At the PBEsol level, Ba2CaLaTe4 (P2/m) shows a formation energy per atom of -1.69 eV per atom.

At the r2SCAN level, a neutral S vacancy (V_S) (site 2 of 2) in Y4SiSeS2 (P2/m) (32-atom cell, from the pure elements) shows an E_form of 4.76 eV.

According to r²SCAN+D3(BJ), a Si-for-Ga substitution (Si_Ga) (site 1 of 2) in indium gallium phosphide (In5Ga2P7) (R3m) (1 in 6) has a calculated width of the largest electronic gap close to EF of 0.545 eV and a calculated energy of the lowest unoccupied state relative to the highest occupied state of 0.000 eV.

According to PBEsol, Zn substituting for Ga in LaPt4CuGa2 (R-3m) (25% Zn) has a density of electronic states g(E) within roughly 0.4 eV on either side of the Fermi level of 0.430 states/eV per atom.

According to PET-OMat-S (machine-learned potential), Al substituting for Fe (site 2 of 4) in Y3TiFe8 (Cm) (1 in 24) has a substitution energy E_sub of -0.55 eV.

At the PBEsol level, the rock-salt neptunium monosulfide(001) surface (13.5 Å film) shows a surface energy per unit area of 1.09 J/m².

According to HSE06, a Sb-for-As substitution (Sb_As) (site 1 of 2) in ordered CdGeP0.5As1.5 (C2) (1 in 12) has a calculated width of the largest electronic gap close to EF of 0.705 eV and a calculated energy of the lowest unoccupied state relative to the highest occupied state of 0.705 eV.

According to PBEsol, a (010)-oriented surface of silver gallium telluride (AgGaTe2) (P2_1/c) (8.2 Å film) has an E_vac − E_VBM of 5.12 eV.

At the PBEsol level, a (110)-oriented surface of tantalum molybdenum nitride (TaMoN) (P4/nmm) (8.7 Å film) shows a surface energy per unit area of 2.61 J/m².

According to LDA, the Li-Ag-Cu compound LiAg4Cu (Amm2) (remark: doubtful: it includes the strain energy of another functional's geometry) has an E_mix (ref. Ag5Cu and Li5Cu, both Amm2) of -76.64 meV per atom.

According to SevenNet-0 (machine-learned potential), a (100)-oriented surface of hafnium monosulfide (HfS) (I4_1md) (11.8 Å film) has a surface energy per unit area of 0.97 J/m².

According to BEEF-vdW, a neutral Ac interstitial in LiAcSbH (P3m1) (32-atom cell, from the pure elements) has an E_form of 6.39 eV.

According to PBEsol, a neutral S antisite on the Hg site (S_Hg) (site 1 of 2) in Hg2Zn4S5Se (P3m1) (36-atom cell, from the pure elements) has an E_form of 1.82 eV.

According to LDA, the Ga3NAsSb(100) surface (Imm2) (3.7 Å film) has a density of electronic states g(E) within roughly 0.2 eV on either side of the Fermi level of 0.156 states/eV per atom.

At the MACE-MPA-0 (machine-learned potential) level, SnGe2Te3 (P2_1/m) shows a V/N of 32.2 Å3/atom.

According to r²SCAN+rVV10+SOC, a Hf-for-Ta substitution (Hf_Ta) in Ta-W-Mo compound Ta2W3Mo2 (C2/m) (1 in 8) has a substitution energy E_sub of 0.78 eV.